DFT results

* clean Ru(0001), surface Ru atom (bonded to 9 Ru, and to C and W of the adsorbate; level with the adsorbate-free surface's top heavy atom) beside intact adsorbed W(CO)6, coverage 0.99 × 10¹⁴ cm⁻²: RPBE ΔSCF on r2SCAN+rVV10 geometries (remark: its lab check passed, but had no case like this; at best metastable, as a reacted form is lower) Ru 3d5/2 core-level binding energy (CLBE, Fermi-level reference, aligned to one measured peak) 279.70 eV, Ru 3d5/2 chemical shift referenced to the substrate's own Ru 3d5/2 line -0.30 eV
* clean RuAl(110), surface Ru atom (bonded to 6 Al and 4 Ru, and to Si of the adsorbate; level with the adsorbate-free surface's top heavy atom) beside reacted SiI4 (split into ISi (on Ru) and 3 × I (on Ru)), coverage 1.00 × 10¹⁴ cm⁻²: RPBE ΔSCF on r2SCAN+rVV10 geometries (remark: its lab check passed, but had no case like this; its calibration, in a metal, may not carry over; other products may be lower) Ru 3d5/2 core-level binding energy (CLBE, Fermi-level reference, aligned to one measured peak) 278.86 eV